Calculations on Cs2SnCl5Br (I4mm) (on the lattice of Cs2GeCl5Br) with DFT (r2SCAN) yield an elastic stiffness constant C33 of 22.35 GPa, an elastic stiffness constant C44 of 10.57 GPa, a Voigt-Reuss-Hill Poisson ratio ν_VRH of 0.280, a longitudinal sound velocity vl (polycrystalline) of 2.648 km/s, a polycrystalline shear wave velocity of 1.464 km/s and an elastic Debye temperature θD of 153.9 K. Calculations on tetragonal Mo3Si2 (No. 127) with DFT (r2SCAN) yield an elastic stiffness constant C33 of 325.7 GPa, an elastic stiffness constant C44 of 158.3 GPa, a Voigt-Reuss-Hill Poisson ratio ν_VRH of 0.320, a longitudinal sound velocity vl (polycrystalline) of 6.835 km/s, a polycrystalline shear wave velocity of 3.514 km/s and an elastic Debye temperature θD of 483.6 K. With DFT (PBEsol), we obtain for InBPSb (P3m1) an elastic stiffness constant C33 of 205.7 GPa, an elastic stiffness constant C44 of 33.74 GPa, a Voigt-Reuss-Hill Poisson ratio ν_VRH of 0.246, a HV (empirical estimate) of 7.155 GPa, a longitudinal sound velocity vl (polycrystalline) of 5.111 km/s and a polycrystalline shear wave velocity of 2.967 km/s. With hybrid DFT (HSE06), we obtain for TaPt3 (I4/mmm) an elastic stiffness constant C33 of 404.8 GPa, an elastic stiffness constant C44 of 140.6 GPa, a Voigt-Reuss-Hill Poisson ratio ν_VRH of 0.315, a longitudinal sound velocity vl (polycrystalline) of 4.681 km/s, a polycrystalline shear wave velocity of 2.432 km/s and an elastic Debye temperature θD of 324.8 K. With DFT (r2SCAN), we obtain for hexagonal LaAu5 (No. 191) (constrained to the PuAu5 lattice) an elastic stiffness constant C33 of 189.5 GPa, an elastic stiffness constant C44 of 22.99 GPa, a Voigt-Reuss-Hill Poisson ratio ν_VRH of 0.393, a longitudinal sound velocity vl (polycrystalline) of 3.366 km/s, a polycrystalline shear wave velocity of 1.412 km/s and an elastic Debye temperature θD of 172.8 K. In experiments on TiO2 (P42/mnm), the C33 is 483.95 GPa (rutile, single crystal, 298 K), the C44 is 124.43 GPa (rutile, single crystal, 298 K) and the Poisson's ratio is 0.278 (rutile). With DFT (r2SCAN), we obtain for rutile (titania) an elastic stiffness constant C33 of 514.5 GPa, an elastic stiffness constant C44 of 127.5 GPa and a Voigt-Reuss-Hill Poisson ratio ν_VRH of 0.283. With vdW-DF-cx, we obtain for PoBiBr (P3m1) an elastic stiffness constant C33 of 42.85 GPa, an elastic stiffness constant C44 of 21.67 GPa and a Voigt-Reuss-Hill Poisson ratio ν_VRH of 0.286. With DFT (PBEsol), we obtain for hexagonal NbAuMg (No. 194) an elastic stiffness constant C33 of 263.6 GPa, an elastic stiffness constant C44 of 21.32 GPa, a Voigt-Reuss-Hill Poisson ratio ν_VRH of 0.366, a longitudinal sound velocity vl (polycrystalline) of 4.243 km/s, a polycrystalline shear wave velocity of 1.950 km/s and an elastic Debye temperature θD of 253.6 K. Calculations on tetragonal Ca2TaPt4Si3 (No. 115) with hybrid DFT (HSE06) yield an elastic stiffness constant C33 of 237.6 GPa, an elastic stiffness constant C44 of 62.15 GPa, a Voigt-Reuss-Hill Poisson ratio ν_VRH of 0.375, a longitudinal sound velocity vl (polycrystalline) of 4.370 km/s, a polycrystalline shear wave velocity of 1.952 km/s and an elastic Debye temperature θD of 250.8 K. Calculations on tetragonal Pd2AgCu3 (No. 139) with DFT (r2SCAN) yield an elastic stiffness constant C33 of 176.2 GPa, an elastic stiffness constant C44 of 95.65 GPa, a Voigt-Reuss-Hill Poisson ratio ν_VRH of 0.375, a longitudinal sound velocity vl (polycrystalline) of 4.523 km/s, a polycrystalline shear wave velocity of 2.020 km/s and an elastic Debye temperature θD of 284.6 K. Calculations on Ta2CoSi2 (P4/mbm) with DFT (PBEsol) yield an elastic stiffness constant C33 of 283.6 GPa, an elastic stiffness constant C44 of 124.1 GPa, a Voigt-Reuss-Hill Poisson ratio ν_VRH of 0.297, a longitudinal sound velocity vl (polycrystalline) of 5.696 km/s, a polycrystalline shear wave velocity of 3.062 km/s and an elastic Debye temperature θD of 422.5 K. Calculations on trigonal Hf4Sb2AsP (No. 164) with DFT (PBEsol) yield an elastic stiffness constant C33 of 203.2 GPa, an elastic stiffness constant C44 of 122.9 GPa, a Voigt-Reuss-Hill Poisson ratio ν_VRH of 0.272, a longitudinal sound velocity vl (polycrystalline) of 4.509 km/s, a polycrystalline shear wave velocity of 2.525 km/s and an elastic Debye temperature θD of 305.5 K. Calculations on WMo8 (I4/mmm) with DFT (PBEsol) yield an elastic stiffness constant C33 of 502.5 GPa, an elastic stiffness constant C44 of 112.0 GPa, a Voigt-Reuss-Hill Poisson ratio ν_VRH of 0.301, a longitudinal sound velocity vl (polycrystalline) of 6.346 km/s, a polycrystalline shear wave velocity of 3.386 km/s and an elastic Debye temperature θD of 452.9 K. Calculations on rhombohedral ZnInPTe (No. 160) (constrained to the ZnInPSe lattice) with DFT (PBEsol) yield an elastic stiffness constant C33 of 137.8 GPa, an elastic stiffness constant C44 of 18.55 GPa, a Voigt-Reuss-Hill Poisson ratio ν_VRH of 0.374, a longitudinal sound velocity vl (polycrystalline) of 4.593 km/s, a polycrystalline shear wave velocity of 2.060 km/s and an elastic Debye temperature θD of 239.7 K. With HSE06+D3(BJ), we obtain for tetragonal Ti2SiSbTe2 (No. 115) an elastic stiffness constant C33 of 209.8 GPa, an elastic stiffness constant C44 of 74.78 GPa and a Voigt-Reuss-Hill Poisson ratio ν_VRH of 0.255. With DFT (r2SCAN), we obtain for hexagonal Nb4Ag3 (No. 191) (constrained to the Nb4Cu3 lattice) an elastic stiffness constant C33 of 498.9 GPa, an elastic stiffness constant C44 of 72.81 GPa, a Voigt-Reuss-Hill Poisson ratio ν_VRH of 0.365, a longitudinal sound velocity vl (polycrystalline) of 6.367 km/s, a polycrystalline shear wave velocity of 2.936 km/s and an elastic Debye temperature θD of 397.5 K. With DFT (r2SCAN), we obtain for trigonal Ta2TiSiC4 (No. 156) an elastic stiffness constant C33 of 260.7 GPa, an elastic stiffness constant C44 of 61.95 GPa, a Voigt-Reuss-Hill Poisson ratio ν_VRH of 0.345, a longitudinal sound velocity vl (polycrystalline) of 6.136 km/s, a polycrystalline shear wave velocity of 2.984 km/s and an elastic Debye temperature θD of 425.8 K. With DFT (PBEsol), we obtain for rhombohedral Y3ScO6 (No. 148) an elastic stiffness constant C33 of 204.3 GPa, an elastic stiffness constant C44 of 63.38 GPa, a Voigt-Reuss-Hill Poisson ratio ν_VRH of 0.313, a longitudinal sound velocity vl (polycrystalline) of 7.070 km/s, a polycrystalline shear wave velocity of 3.688 km/s and an elastic Debye temperature θD of 511.3 K. Calculations on trigonal CsK5P2 (No. 156) with DFT (r2SCAN) yield an elastic stiffness constant C33 of 29.30 GPa, an elastic stiffness constant C44 of 4.93 GPa, a Voigt-Reuss-Hill Poisson ratio ν_VRH of 0.322, a longitudinal sound velocity vl (polycrystalline) of 3.254 km/s, a polycrystalline shear wave velocity of 1.667 km/s and an elastic Debye temperature θD of 166.9 K. With hybrid DFT (HSE06), we obtain for Al5As4Bi (I-4) an elastic stiffness constant C33 of 106.0 GPa, an elastic stiffness constant C44 of 51.89 GPa, a Voigt-Reuss-Hill Poisson ratio ν_VRH of 0.255, a longitudinal sound velocity vl (polycrystalline) of 5.295 km/s, a polycrystalline shear wave velocity of 3.037 km/s and an elastic Debye temperature θD of 346.3 K. Calculations on tetragonal MgAl2GeN4 (No. 121) with DFT (PBEsol) yield an elastic stiffness constant C33 of 235.5 GPa, an elastic stiffness constant C44 of 153.2 GPa, a Voigt-Reuss-Hill Poisson ratio ν_VRH of 0.273, a longitudinal sound velocity vl (polycrystalline) of 9.008 km/s, a polycrystalline shear wave velocity of 5.037 km/s and an elastic Debye temperature θD of 746.8 K. Calculations on trigonal Ag2TiN2 (No. 164) with GAM yield an elastic stiffness constant C33 of 158.2 GPa, an elastic stiffness constant C44 of 8.40 GPa, a Voigt-Reuss-Hill Poisson ratio ν_VRH of 0.359, a longitudinal sound velocity vl (polycrystalline) of 4.581 km/s, a polycrystalline shear wave velocity of 2.149 km/s and an elastic Debye temperature θD of 302.7 K. Calculations on rhombohedral perovskite potassium niobium oxide with DFT (r2SCAN) yield an elastic stiffness constant C33 of 231.7 GPa, an elastic stiffness constant C44 of 33.39 GPa, a Voigt-Reuss-Hill Poisson ratio ν_VRH of 0.341, a longitudinal sound velocity vl (polycrystalline) of 6.336 km/s, a polycrystalline shear wave velocity of 3.112 km/s and an elastic Debye temperature θD of 442.4 K. With DFT (PBEsol), we obtain for HfScAl (P63/mmc) an elastic stiffness constant C33 of 162.5 GPa, an elastic stiffness constant C44 of 51.44 GPa, a Voigt-Reuss-Hill Poisson ratio ν_VRH of 0.304, a longitudinal sound velocity vl (polycrystalline) of 4.631 km/s, a polycrystalline shear wave velocity of 2.459 km/s and an elastic Debye temperature θD of 302.1 K.